formula	system	theory	remark	ΔE_rem (minimum over sites found, any ligands supplied by the surface) [eV]
Cu(110) + 1.4 H/nm² (adsorbed on the bare surface)	removal of one surface atom as Cu(g), in-plane supercell area: 0.72 nm2	r²SCAN+rVV10	not checked against measurements; an upper bound	4.51